* amorphous InGaZnO4 cooled from the melt at 3 K/ps, O atom (of a hydroxyl; neighbours Zn at 2.01 Å (which has 4 O), In at 2.28 Å (6 O), In at 2.30 Å (5 O); H at 0.987 Å; 0.99 Å from the defect) at interstitial H (charge +1; as a hydroxyl; nearest metals Zn at 2.4 Å, In at 2.6 Å, In at 2.7 Å, Zn at 2.9 Å and Zn at 3.0 Å): r2SCAN ΔSCF (remark: a learned potential made the glass; without the cell's charged background, about 0.2 eV higher per unit of positive charge) O 1s XPS binding energy shift vs. the mean over O atoms in the defect-free film 1.81 eV